Computed values

At the DFT (PBEsol) level, Ca2ZnAs2 (Cmc21) shows a ΔE_f of -1.0 eV per atom.
According to SCAN, NTaZr3 (Pm-3m) (remark: doubtful: it includes the strain energy of another functional's geometry) has a ΔE_f of -0.8 eV per atom.
According to GAM, CsRbS (P4_2/mmc) has a ΔE_f of -0.9 eV per atom.
At the SG4 level, Cu4Pt5 (I4/mmm) shows a ΔE_f of -0.1 eV per atom.
According to hybrid DFT (HSE06), Ag2LaMgZn2 (P-3m1) has a ΔE_f of -0.3 eV per atom.
According to DFT (r2SCAN), Co2CrTa2V (C2/m) has a ΔE_f of -0.1 eV per atom.
At the AM05 level, Al2AsGa3Sb4 (Imm2) (remark: doubtful: it includes the strain energy of another functional's geometry) shows a ΔE_f of -0.1 eV per atom.
According to DFT (PBEsol), Ag2MgO4Si (I-42m) has a ΔE_f of -1.7 eV per atom.